Computed values

Q: What does r2SCAN give for CuCrSe₂ (copper chromium selenide) (No. 160) (evaluated at temperature T = 300 K)?
A: The a-axis lattice thermal conductivity is 3.1 W/(m·K), the LTC along the b-axis is 3.1 W/(m·K) and the lattice part of the thermal conductivity along c is 2.4 W/(m·K).

Task: estimate the r²SCAN + spin-orbit coupling result for electrons in SrGe6N8 (Imm2).
Answer: maximum PF/τ at 300 K 12 ×10¹⁰ W/(m K² s), maximum PF/τ at 600 K 27 ×10¹⁰ W/(m K² s) and maximum PF/τ at 900 K 38 ×10¹⁰ W/(m K² s)

Task: estimate the HSE06 + spin-orbit coupling result for PbS₂ (lead sulfide) (No. 205).
Answer: equilibrium electron-hole pair density of the undoped crystal at 600 K 2.9e+15 cm⁻³ and equilibrium electron-hole pair density of the undoped crystal at 900 K 2e+17 cm⁻³

Task: estimate the r²SCAN+U result for SnVO₄ (tin vanadium oxide) (No. 65) (evaluated at temperature T = 300 K).
Answer: a-axis lattice thermal conductivity 22 W/(m·K), LTC along the b-axis 16 W/(m·K) and lattice part of the thermal conductivity along c 28 W/(m·K)

Task: estimate the r2SCAN result for Sm₃RuO₇ (samarium ruthenium oxide) (No. 38) (evaluated at temperature T = 300 K).
Answer: frequency at 50% cumulative lattice thermal conductivity for 100 nm grains 62 cm⁻¹ and frequency at 90% cumulative lattice thermal conductivity for 100 nm grains 271 cm⁻¹

Q: What does r²SCAN + spin-orbit coupling give for ZnGa2Se4 (P-42m)?
A: The intrinsic conductivity per unit relaxation time (σ/τ) at T = 900 K is 0.00037 ×10¹⁸ per Ω m s.

Task: estimate the r2SCAN result for PdAs₂O₆ (No. 53).
Answer: high-frequency dielectric constant 3.55, ε_ionic 2.24, RI 1.88, n_max − n_min 0.311, R (below Eg) 0.094 and electronic polarisability 14.7 Å³ per formula unit

Q: What does r2SCAN give for AuPO₄ (No. 15)?
A: The distance to the convex hull is 0.0 meV per atom, the atomisation energy per atom is 4.46 eV per atom, the density is 5.70 g/cc and the formation energy E_f calculated with spin–orbit coupling (SOC) is -1.451 eV per atom.